DFT results

cubic InP (space group F-43m), Tc(In) center, charge 0, atom: P with 1 Tc at 2.30 Å and 3 In at 2.60 Å, 2.3 Å from the defect by DFT (r2SCAN) → ground-state Bader charge of P -0.68 e, P Bader charge variation ΔQ with respect to the perfect lattice 0.14 e
pristine TiN(100), ordered monolayer of the alcohol C12H26O (R-OH → RO* + ½ H2, R = dodecyl), 4.48 molecules per nm², 2 per cell by BEEF-vdW on rev-vdW-DF2 geometries (remark: not checked against measurements) → grafting energy per molecule from the vapour onto the ungrafted surface (favourable when negative) -1.95 eV, work function of the surface without the monolayer 3.14 eV
hydroxylated wurtzite ZnO(0001), with 5.6 bridging OH per nm², C atom (in C6H16NSi; bonded to H, N and 2 C; one of 2 alike) of reacted SiH3(NiPr2) (split into C6H16NSi (on O) and H (on Zn)), coverage 0.92 per nm² by PBEsol ΔSCF on r2SCAN+rVV10 geometries (remark: not checked against measurements; the slab has an unscreened polarization field; other products may be lower) → core-level C 1s binding-energy shift (relative to C bonded to H, N and 2 C in gaseous SiH3(NiPr2)) -1.94 eV
HCOO adsorbed on Ru(10-15) precovered with 2.4 Me-amd per nm², 1.69 nm² cell, Me-amd: N,N'-dimethylacetamidinate by optB88-vdW//rev-vdW-DF2 (remark: the same calculation in rev-vdW-DF2 missed its lab check on clean surfaces; the clean surface's cell may differ in width) → change in adsorbate binding energy from the clean surface (positive = weakened, negative = strengthened) 0.45 eV
the reaction NH3* + Br* → NH2* + HBr* on Mo/Si-terminated tetragonal MoSi2(110) by harmonic transition-state theory on optB88-vdW//rev-vdW-DF2 (remark: the same calculation in rev-vdW-DF2 missed its lab check on barriers) → log10 of the forward rate constant in site⁻¹ s⁻¹ at 200 °C and unit coverages -4.4, log10 of the forward rate constant in site⁻¹ s⁻¹ at 300 °C and unit coverages -1.6, log10 of the forward rate constant in site⁻¹ s⁻¹ at 400 °C and unit coverages 0.4, log10 of the reverse rate coefficient in s⁻¹ per surface site at 300 °C, for unit coverages of the reacting species 9.9
bare α-Al2O3 (0001) substrate, surface Al atom (bonded to 3 O, and to Cl of the adsorbate; 0.5 Å above the adsorbate-free surface's top heavy atom; one of 2 alike) beside reacted SiCl2 (split into Si (on O) and 2 × Cl (on Al)), coverage 0.73 per nm² by r2SCAN ΔSCF on r2SCAN+rVV10 geometries (remark: its lab check passed, but had no case like this; other products may be lower) → Al 2p3/2 relative binding energy (substrate line set to zero) -0.33 eV, Al 2p3/2 CLS in the initial-state approximation, relative to the substrate peak -0.61 eV, final-state contribution to the Al 2p3/2 core-level shift relative to the substrate peak 0.28 eV
atomic C on the Al-terminated Al3Ta(110) surface, 1.4 C atoms/nm², most stable site by rev-vdW-DF2 → lowest of the three vibrational frequencies of C (host atoms fixed) 458 1/cm, intermediate frequency among the three frozen-host vibrational modes of the carbon atom 534 1/cm, C vibrational frequency (highest of three modes, frozen lattice) 545 1/cm
isolated Ti(ads) on biaxially strained Ag(111) (ε = −3%, compressive) by r2SCAN+rVV10 → shortest adatom–Ag bond length at the saddle point of the hop with the lowest activation energy 2.68 Å, zTS − z_top(clean) for the lowest-barrier hop 2.12 Å, Bader charge in the transition state (TS) of the easiest hop 0.83 e, adatom spin moment magnitude (Hirshfeld) at the lowest-barrier hopping saddle point 2.43 μB
wurtzite AlN (space group P63mc), nearest-neighbor Li(Al)–Sc(Al) pair, charge 0, spin 1, about Cs symmetry, nucleus: N with 2 Al at 1.83 Å, 1 Li at 1.96 Å and 1 Sc at 2.02 Å, 3.17 Å from the atom with the most spin by hybrid DFT (HSE06) → ¹⁴N principal hyperfine coupling constant (smallest in magnitude) 1.61 MHz, intermediate-magnitude principal value of the ¹⁴N hyperfine tensor 2.81 MHz, ¹⁴N HFC tensor principal value of greatest magnitude 13.8 MHz, core-polarization contribution to the ¹⁴N isotropic hyperfine coupling constant -4.39 MHz
amorphous indium gallium zinc oxide with an atomic ratio of In:Ga:Zn = 4:1:1, In atom (bonded to 6 O; 2.31 Å from the defect) at an O vacancy (charge +2; the missing O was bonded to 4 In; nearest metals In at 2.0 Å, In at 2.3 Å, In at 2.5 Å, In at 2.6 Å and In at 3.1 Å) by HSE06 on r2SCAN geometries (remark: such values missed their lab check, which had only other elements; a learned potential made the glass; includes a lasting rearrangement of the glass) → ¹¹⁵In C_Q 194 MHz
amorphous indium gallium oxide with an atomic In:Ga ratio of 2:1, Ga atom (bonded to 4 O; to 5 O without the defect; 3.80 Å from the defect) at interstitial H (charge -1; as a hydroxyl; nearest metals In at 2.4 Å, In at 2.5 Å, In at 2.5 Å, In at 2.6 Å and Ga at 3.0 Å) by LAK on r2SCAN geometries (remark: such values missed their lab check; a learned potential made the glass; metals trap two of the electrons, and in HSE06 such forms are almost never as stable as charge +1; includes a lasting rearrangement of the glass; the sign means little, as η is near 1) → quadrupole interaction constant C_Q of the ⁷¹Ga nucleus 17.8 MHz
Ge-doped wurtzite Zn0.67Mg0.33O with Ge on 4.17% of cation sites and charge-compensating vacancies on 4.17% of cation sites, stress-free, one quasi-random Zn28Mg16Ge2O48 cell, single domain by DFT (r2SCAN) (remark: the same calculation in r2SCAN+rVV10 missed its lab check) → piezoelectric tensor component d33 17.6 pm/V, piezoelectric tensor component d31 -7.2 pm/V, piezoelectric tensor component d15 -9.9 pm/V, effective piezoelectric coefficient d33,f of a clamped film along c 9.52 pm/V
ferroelectric orthorhombic HfO2, nearest-neighbor Sc(Hf)–Ti(Hf) pair, charge 0, spin 1/2, about C1 symmetry, nucleus: O with 1 Ti at 2.03 Å, 1 Hf at 2.30 Å and 1 Sc at 2.38 Å, with the most spin by hybrid DFT (HSE06) (remark: a lower, rearranged state exists; the electron may be partly the host's own) → ¹⁷O isotropic hyperfine coupling constant -49.4 MHz, electron–nuclear dipolar coupling constant T for ¹⁷O (A∥ = A_iso + 2T) -124 MHz, ¹⁷O quadrupole coupling constant -13.5 MHz, asymmetry parameter of the electric-field-gradient (EFG) tensor 0.21, spin density integrated over the atom's Voronoi cell 0.833 electrons, s-projected spin magnetization within the atom's PAW sphere 0.012 electrons
non-crystalline InGaZnO4, O atom (bonded to 1 Ga and 2 Zn; 2.99 Å from the defect) at an O vacancy with one H 2.1 Å away (charge -1; as H on metal; the missing O was bonded to 1 Ga and 2 Zn; the metals nearest to the vacant site are Zn at 1.4 Å, Ga at 1.6 Å, Zn at 2.8 Å, Zn at 3.4 Å and Zn at 3.6 Å) by DFT (r2SCAN) (remark: not checked against measurements; a learned potential made the glass; metals trap two of the electrons, and in HSE06 such forms are almost never as stable as charge +1; without the cell's charged background, about 0.2 eV higher per unit of positive charge; with the core hole its sign may differ) → O 1s binding energy shift without final-state effects, relative to the O average in the defect-free film -0.41 eV, initial-state ΔBE(O 1s) vs. the same atom without the defect -0.43 eV
wet-etch step in which aqueous HF2⁻ breaks the Al-N bond of the AlN cluster model Al(OH)F(H2O)-NHAl(OH)2(H2O), 3 further explicit waters, etchant at 1 mol/L, a path on which the metal first binds the new group by LC-ωPBE-D3(BJ)/SMD//B3LYP-D4 (remark: this method missed its lab check; includes the metal's uptake of water; the metal may hold too few waters; forms with a further bridge, which can be much lower, were left out) → Gibbs free energy of the reactant complex relative to the separated reactants at 25 °C -17.4 kJ/mol, first transition-state free energy with respect to infinitely separated reactants (aluminum–fluorine bond formation and hydrogen transfer, 25 °C) 19.4 kJ/mol, Gibbs free energy of the first intermediate (bond intact, new non-water ligand on the metal) relative to the separated reactants at 25 °C -40.2 kJ/mol, Gibbs free energy of TS2 (Al–F bond formation) relative to the separated reactants at 25 °C -6.4 kJ/mol, ΔG of the second intermediate vs. separated reactants (bond intact, new ligand other than H2O on the metal, 25 °C) -59.0 kJ/mol, Gibbs energy ΔG of the post-reactive complex relative to the reactants at infinite separation (25 °C) -89.7 kJ/mol
reaction Hf(cyclo[C(CH2)CHCHCHCH])(CH3O)(MeCp)(CH3)* → Hf(CH3O)(MeCp)(CH3)* + cyclo[C(CH2)CHCHCHCH]* on Si-terminated HfSi(210) (axes b < c < a) by harmonic transition-state theory on optB88-vdW//rev-vdW-DF2 (remark: the same calculation in rev-vdW-DF2 missed its lab check on barriers) → log10 of the reverse rate coefficient in s⁻¹ per surface site at 300 °C, for unit coverages of the reacting species -0.3